Simulation summary

formula & symmetry & case & functional & remark & result \\
\hline
hexagonal Mg₃BN₃ & - & -0.75% biaxial strain in the (0001) plane & PET-MAD-S 1.6 (machine-learned potential) & - & lowest optical phonon frequency at Γ (imaginary shown as negative) 56.42 cm⁻¹ \\
tetragonal Y-Pd-Pt-Ag compound Y₆PdPtAg₄ & I4/mmm, tetragonal & - & AM05 & doubtful: it includes the strain energy of another functional's geometry & enthalpy of formation -0.54 eV per atom \\